intermetallic MnCoFe$_{2}$ (P4/mmm), +0.75% uniaxial strain along [001]
functional: GGA-PBEsol
net spin moment: 1.84 μ_B/atom

intermetallic Co$_{4}$LiIn$_{3}$ (P4/mmm)
functional: GGA-PBEsol
net spin moment: 0.18 μ_B/atom

intermetallic Co$_{2}$Fe$_{5}$Pd$_{3}$ (P2/m)
functional: optB86b-vdW
net spin moment: 1.80 μ_B/atom

manganese vanadium boride MnVB$_{6}$ (Cm)
functional: TPSS
net spin moment: 0.12 μ_B/atom

intermetallic Ti$_{2}$FePd$_{9}$ (P4/mmm)
functional: HSE12s
net spin moment: 0.39 μ_B/atom

Ag2Co2TeO6 (C2/m)
functional: r2SCAN+SOC
net spin moment: 0.55 μ_B/atom

iridium cobalt lead oxide IrCoPbO$_{6}$ (P-31m)
functional: r²SCAN
net spin moment: 0.23 μ_B/atom

intermetallic PtCoAl (C2/m)
functional: r²SCAN
net spin moment: 0.44 μ_B/atom